First-principles data

Crystal	Symmetry	System	Functional	Result
Ti₄AlC₂S	P6̄m2, hexagonal	(112̄0) slab, slab thickness = 4.7 Å	HSE	theoretical band gap 0.00 eV
Ru₄Ni intermetallic	Immm, orthorhombic	(001) slab, slab thickness = 6.5 Å	r²SCAN	work function 4.23 eV
ZrNiCuZn intermetallic	F4̄3m, cubic	Pt atom occupying a Ni lattice site, substituted fraction x = 1/8	TM	density of states within about 0.4 eV of the Fermi level 0.679 states/eV per atom
SrZn2F6	C2/m	(010) surface, 6.0 Å film	HISS	electron affinity 1.74 eV
Nb₄N₅ (niobium nitride)	I4/m, tetragonal	-	MS1	density of states within about 0.4 eV of the Fermi level 0.221 states/eV per atom
La2Au3GaAl4	P-4m2	-	r²SCAN	bulk modulus 98 GPa
Zr₄PtCu intermetallic	I422, tetragonal	(100) slab, slab thickness = 10.0 Å	EAM (force field)	surface energy 1.77 J/m²
RhPt₂Al₃ intermetallic	P4/mmm, tetragonal	(110) slab, slab thickness = 4.1 Å	HSE	work function 4.91 eV